According to BLYP+D3, Si<sub>2</sub>N<sub>2</sub>O (Cmc2<sub>1</sub>, orthorhombic) ([100] axis strained uniaxially by +2%) has a hole effective mass (harmonic mean over directions) of 1.892 m₀.

At the PBEsol level, ZrOSe (P2<sub>1</sub>3, cubic) shows a cell length a of 5.795 Å, a density of 6.354 g cm⁻³ and an average nearest-neighbor distance ⟨d<sub>NN</sub>⟩ of 2.287 Å.

According to HSE06, ordered Hf<sub>0.5</sub>Ti<sub>0.5</sub>NF (P-4m2, tetragonal) has a theoretical band gap of 3.6 eV.

At the PBEsol level, YScTaNbO8 (P2) (-3.6% uniaxial strain along [001]) shows an electron effective mass of 2.21 m₀.

According to SevenNet-0+D3(BJ) (machine-learned potential), Al<sub>2</sub>AsBi (P-4m2, tetragonal) has a c<sub>44</sub> of 21.99 GPa, a ν<sub>H</sub> of 0.366, an isotropic aggregate V<sub>P</sub> of 3.938 km s⁻¹, a v<sub>t</sub> (polycrystal) of 1.809 km s⁻¹ and a Θ<sub>D</sub> (elastic) of 202.9 K.

At the SevenNet-0 (machine-learned potential) level, CaZrO<sub>3</sub> (P4mm, tetragonal) (with the lattice vectors of PbZrO<sub>3</sub>) shows a min. optical phonon freq. at Γ (imag. as negative) of 79.80 cm-1.

According to Stillinger-Weber (force field), monoclinic Cd7 S1 Se1 Te5 (Cm, No. 8) has a cell volume per atom of 32 Å^3/atom.

According to PBE, ScCuCr<sub>2</sub>S<sub>4</sub> (P4/mmm, tetragonal) has a formation enthalpy of -0.6 eV/atom.